- Si•(Si₂Ge) dangling bond near the SiO2/Si0.5Ge0.5(001) interface with the Si0.5Ge0.5 held to the Si in-plane lattice, 0.8 Å into the Si0.5Ge0.5 from interface 2, total charge 0, reaction: Si-H + HF → Si-F + H2: RPBE + transition-state theory with a kT/h prefactor (remark: one path at one site in one model; the reactants have a lower arrangement; not checked against measurements) log10 of the ZPE-corrected forward rate constant in s⁻¹ at 125 °C -1.6, log10 of the ZPE-corrected forward rate constant in s⁻¹ at 400 °C 4.5
- vacant O site near the interface of SiO2 on the (001) surface of Si0.75Ge0.25 strained to Si, 0.9 Å into the Si0.75Ge0.25 from interface 1, total charge 0, reaction: among the atoms of Si-Si + NH3, a step that breaks N-H and forms Si-H: r2SCAN+rVV10 + transition-state theory with a kT/h prefactor (remark: one path at one site in one model; a more direct path may be much lower; not checked against measurements) log10 of the ZPE-corrected forward rate constant in s⁻¹ at 125 °C 9.4, log10 of the ZPE-corrected forward rate constant in s⁻¹ at 400 °C 11.1, log10(k_reverse [s⁻¹]) at 125 °C, incl. ZPE 3.0, log10(k_reverse [s⁻¹]) at 400 °C, incl. ZPE 7.3
- ordinary Hf-O bond near the o-phase HfO2(100)/a-SiO2 interface, 0.6 Å into the orthorhombic HfO2 from interface 1, total charge 0, reaction: Hf-O + H2 → Hf-H + H-O: HISS + transition-state theory with a kT/h prefactor (remark: one path at one site in one model; not checked against measurements) log10 of the ZPE-corrected forward rate constant in s⁻¹ at 125 °C -8.7, log10 of the ZPE-corrected forward rate constant in s⁻¹ at 400 °C 0.4, log10(k_reverse [s⁻¹]) at 125 °C, incl. ZPE 2.1, log10(k_reverse [s⁻¹]) at 400 °C, incl. ZPE 6.8
- O vacancy near the interface of SiO2 on strain-relaxed Si0.25Ge0.75(001), 0.1 Å into the Si0.25Ge0.75 from interface 1, total charge 0, reaction: Si-Si + HF → Si-F + H-Si: RPBE + transition-state theory with a kT/h prefactor (remark: one path at one site in one model; an end point may not be fully relaxed; the path dips below its start; not checked against measurements) log10 of the ZPE-corrected forward rate constant in s⁻¹ at 125 °C -6.3, log10 of the ZPE-corrected forward rate constant in s⁻¹ at 400 °C 1.8